Computed values

Calculations on Ni impurity at the Sigma 11 (113) symmetric tilt boundary about [1-10] in fcc Rh (areal solute density 1/0.84 nm⁻²) with r2SCAN (remark: not checked against measurements) yield a free surface segregation energy E_seg (bulk Rh substitutional reference, most stable site on either fracture surface, exothermic negative) of -0.27 eV.

Calculations on interfacial F in the Rh(111)/SiO2(0001) coincidence interface (crystalline SiO2, α-quartz structure, O-terminated) (one solute per 0.81 nm² of interface, lattice-matched at 13:4 surface cells with a 13.9° twist, mismatch strain of -1.5% and -1.5% taken up by SiO2) with r2SCAN (remark: not checked against measurements; an idealized interface, with no sites tried inside the SiO2; a lower, rearranged form isn't counted; the host has moments that may be an artifact; the fracture surfaces are metastable; the bare oxygen-rich face may have a lower form) yield a solute free-surface segregation energy, Rh fracture surface vs bulk Rh substitutional site (negative if favourable) of -5.15 eV.

Calculations on Ti segregant at the coincidence interface between Rh(111) and β-Si3N4(0001) (one solute per 1.56 nm² of interface, lattice-matched at 25:3 surface cells with a 30° twist, mismatch strain of 2% and 2% taken up by Si3N4) with r2SCAN (remark: not checked against measurements; an idealized interface, with no sites tried inside the Si3N4; the host has moments that may be an artifact; includes a transfer of charge that parted faces wouldn't have) yield a surface segregation energy E_seg^surf relative to substitution in bulk Rh, solute on the Si3N4 fracture surface (negative if bound) of 1.39 eV.

Calculations on Cl at the Rh(111)/Ti(0001) coincidence interface (1 solute per 1.00 nm², 16:13 surface unit cell match, twist angle 13.9°, Ti strain 1.6% and 1.6%) with r2SCAN (remark: not checked against measurements; an idealized interface, with no sites tried inside the Ti; a lower, rearranged form isn't counted; the conductor would break within itself first) yield an energy change on moving the solute from a substitutional site in bulk rhodium to the titanium fracture surface (negative if bound) of -6.55 eV.

With r2SCAN, we obtain for Cu at the coincidence interface of Rh(111) with Ti-terminated TiN(111) (one solute atom per 1.00 nm², matched at 16:13 surface cells, rotated by 13.9°, TiN strained by -0.4% and -0.4%) (remark: not checked against measurements; an idealized interface, with no sites tried inside the TiN; the conductor would break within itself first) a solute free-surface segregation energy, Rh fracture surface vs bulk Rh substitutional site (negative if favourable) of -0.39 eV.

With r2SCAN, we obtain for Si at the Rh/α-Al2O3 coincidence phase boundary, (111) plane of Rh against the Al-terminated (0001) plane of α-Al2O3 (one solute per 0.75 nm² of interface, lattice-matched at 3:1 surface cells with a 30° twist, mismatch strain of -2.2% and -2.2% taken up by Al2O3) (remark: not checked against measurements; an idealized interface, with no sites tried inside the Al2O3; the cell's two interfaces act on each other across the thin layer; the host has moments that may be an artifact) a solute free-surface segregation energy, Rh fracture surface vs bulk Rh substitutional site (negative if favourable) of -0.57 eV.

Calculations on S at the Rh(111)/TaN(0001) coincidence interface with Ta-terminated WC-type TaN (one solute per 1.00 nm² of interface, lattice-matched at 16:13 surface cells with a 13.9° twist, mismatch strain of 1.5% and 1.5% taken up by TaN) with r2SCAN (remark: not checked against measurements; an idealized interface, with no sites tried inside the TaN; the host has moments that may be an artifact; the conductor would break within itself first) yield a surface segregation energy E_seg^surf relative to substitution in bulk Rh, solute on the TaN fracture surface (negative if bound) of -5.10 eV.